With r²SCAN+rVV10, we obtain for InW2O6 in Fm-3m, #225 (remark: the magnetic order is undecided) a net magnetic moment of 0.03 μB/atom.

Calculations on K2Ba4Sn7Sb2O24 in C2/m, #12 with r2SCAN meta-GGA yield a net magnetic moment of 0.00 μB/atom.

Calculations on KCu3S2 in P-3m1, #164 with r²SCAN+rVV10 yield a net magnetic moment of 0.00 μB/atom.

With r2SCAN meta-GGA, we obtain for BaSnGe in Pnma, #62 a net magnetic moment of 0.00 μB/atom.

Calculations on La3Ti4Si2N11 in P4bm, #100 with revTPSS yield a net magnetic moment of 0.00 μB/atom.

With r2SCAN meta-GGA, we obtain for LuCo2Al3 in P6/mmm, #191 a net magnetic moment of 0.00 μB/atom.

Calculations on ThBeSbN in P4/nmm, #129 with r2SCAN meta-GGA yield a net magnetic moment of 0.00 μB/atom.

Calculations on TlCu2Se2 in I4/mmm with r2SCAN meta-GGA yield a net magnetic moment of 0.00 μB/atom.

With r²SCAN+rVV10, we obtain for Li3LuAt6 in C2, #5 a net magnetic moment of 0.00 μB/atom.

With DFT (PBEsol), we obtain for Ca5Si2N6 in C2/m, #12 a net magnetic moment of 0.00 μB/atom.

With r²SCAN+U, we obtain for Bi4TaV3O16 in P2, #3 a net magnetic moment of 0.00 μB/atom.

With r²SCAN+rVV10, we obtain for monoclinic LiBO2 a net magnetic moment of 0.00 μB/atom.

With r2SCAN meta-GGA, we obtain for Tb7P2S6 in Fm-3m (remark: 4f moments left out) a net magnetic moment of 0.00 μB/atom.

With HSE06 hybrid DFT, we obtain for Bi2MnFeO6 in P1, #1 a net magnetic moment of 0.10 μB/atom.

With r2SCAN meta-GGA, we obtain for MgAlO(BO3) in C2/m, #12 a net magnetic moment of 0.00 μB/atom.

Calculations on Ni2Mn2Cr2O9 in P-3c1, #165 with r²SCAN+U yield a net magnetic moment of 0.00 μB/atom.

Calculations on Cu2ZnGaSi2P3S3 in P31, #144 with r2SCAN meta-GGA yield a net magnetic moment of 0.00 μB/atom.

Calculations on WO3 in R3c, #161 with r2SCAN meta-GGA yield a net magnetic moment of 0.00 μB/atom.

With r²SCAN+U+rVV10, we obtain for alpha-V2O5 in Pmmn a net magnetic moment of 0.00 μB/atom.

Calculations on LiBa4Ir3N6 in Im-3m, #229 with r2SCAN meta-GGA yield a net magnetic moment of 0.00 μB/atom.

With r2SCAN meta-GGA, we obtain for Zr4Ni4GaGe2P in I-42m, #121 a net magnetic moment of 0.00 μB/atom.

With r²SCAN+U, we obtain for WBO4 in I41/a, #88 a net magnetic moment of 0.00 μB/atom.

With r2SCAN meta-GGA, we obtain for BPON2 in Cc, #9 a net magnetic moment of 0.00 μB/atom.

With r2SCAN meta-GGA, we obtain for HfZrOsPdSb2 in Pmm2, #25 a net magnetic moment of 0.00 μB/atom.

Calculations on Sc2ZnN in P4/nmm with r2SCAN meta-GGA yield a net magnetic moment of 0.27 μB/atom.

With r2SCAN meta-GGA, we obtain for LaNdRhIrO6 in P21 (remark: 4f moments left out) a net magnetic moment of 0.00 μB/atom.

With r²SCAN+rVV10, we obtain for Tl2MgSnTe4 in I-42m, #121 a net magnetic moment of 0.00 μB/atom.

With r2SCAN meta-GGA, we obtain for Ni2Be11 in I-43m, #217 a net magnetic moment of 0.00 μB/atom.

With r²SCAN+rVV10, we obtain for BiSb2Te in R3m, #160 a net magnetic moment of 0.00 μB/atom.

Calculations on BiAs in R3m with r²SCAN+D4 yield a net magnetic moment of 0.00 μB/atom.

With r²SCAN+rVV10, we obtain for 2H-LiNbS2 a net magnetic moment of 0.00 μB/atom.

With r²SCAN+U, we obtain for LiCu3HfTiO6 in C2 a net magnetic moment of 0.00 μB/atom.